DFT results

Q: What does PBEsol give for a neutral Rh vacancy in IrRh (P4/mmm) (32-atom cell)?
A: The density of states within about 0.4 eV of the Fermi level is 1.171 states/eV per atom.

Task: estimate the rMS-RPBEl result for BaSrCd3Hg (R3m, #160).
Answer: density of states within about 0.4 eV of the Fermi level 0.666 states/eV per atom

Q: What does PBEsol give for MoNiAl10 (R-3)?
A: The density of states within about 0.4 eV of the Fermi level is 0.496 states/eV per atom.

Q: What does optB88-vdW give for Pb substituting for Sn (next to 10 Nb and 2 Ta) in Ta2Nb10Sn3As (Pmmm, #47) (1 in 6)?
A: The density of states within about 0.4 eV of the Fermi level is 1.012 states/eV per atom.

Task: estimate the SCAN+rVV10 result for Nb substituting for Sc in YScPt2 (Fm-3m) (1 in 8).
Answer: density of states within about 0.4 eV of the Fermi level 0.550 states/eV per atom

Task: estimate the HSE06 result for neutral antisite Ir on the In sublattice in HfIrIn (P-62m, #189) (27-atom cell).
Answer: density of states within about 0.4 eV of the Fermi level 0.371 states/eV per atom

Task: estimate the HSE06 result for P substituting for N in Zr3InN2 (P6_3/mmc, #194) (1 in 12).
Answer: density of states within about 0.4 eV of the Fermi level 0.371 states/eV per atom

Task: estimate the PBEsol result for neutral antisite Pt on the Co sublattice in NbCo4Pt (F-43m, #216) (24-atom cell).
Answer: density of states within about 0.4 eV of the Fermi level 1.370 states/eV per atom, spin polarisation near the Fermi level -52.05 %, net spin moment of the cell 15.47 μB and largest spin moment on one atom 1.136 μB

Q: What does SOGGA11 give for TiFeH (Pmma, #51)?
A: The density of states within about 0.4 eV of the Fermi level is 0.717 states/eV per atom.

Q: What does PBEsol give for AgAl (P2_1/m, #11)?
A: The density of states within about 0.4 eV of the Fermi level is 0.231 states/eV per atom.

Q: What does HSE06 give for Br substituting for Te (site 4 of 4) in a sheet of ZrTiSe2Te2 (1 in 12) (remark: doubtful)?
A: The density of states within about 0.4 eV of the Fermi level is 0.298 states/eV per atom.

Q: What does r2SCAN give for TaVN (P3m1)?
A: The density of states within about 0.4 eV of the Fermi level is 0.522 states/eV per atom.